Calculated properties

Compound & Space group & System & Theory & Remark & N↑ − N↓ summed over all As atoms [electrons] & N↑ − N↓ summed over all O atoms [electrons] & N↑ − N↓ summed over all Zr atoms [electrons] \\
\hline
monoclinic ZrO2 & P21/c & As on Zr's site, charge 0, spin 1/2, about C1 symmetry & PBEsol on HSE06 geometries & this charge is never the stable one & 0.31 & 0.66 & 0.04 \\